Computed values

| Crystal | Space group | Method | Result |
|---|---|---|---|
| BaAg2SiSe4 | I-42m | r²SCAN+rVV10 | magnetic moment 0.0 μB/atom |
| monoclinic Ba2GeAs2 | P2_1/c, #14 | r²SCAN+rVV10 | magnetic moment 0.0 μB/atom |
| Cu2MnF6 | P21/c | r2SCAN | density 4.62 g/cm³; energy above competing phases 3 meV/atom; cohesive energy 4.00 eV/atom; states at Fermi level 0.12 per eV per atom |
| orthorhombic Au3Zn | Pmmn, #59 | r2SCAN | formation energy -0.1 eV/atom |